Within r2SCAN+rVV10, a neutral Al-on-In antisite defect (site 2 of 3) in ordered In<sub>0.375</sub>Ga<sub>0.25</sub>Al<sub>0.375</sub>As (#8) (48-atom cell, from the pure elements) (remark: doubtful: it includes the strain energy of another functional's geometry) is found to have a formation energy of -0.61 eV.
Within r2SCAN, a neutral F-site vacancy (4-fold site) in CsCOF<sub>3</sub> (#14) (24-atom cell) is found to have a theoretical HOMO-LUMO gap of 2.433 eV.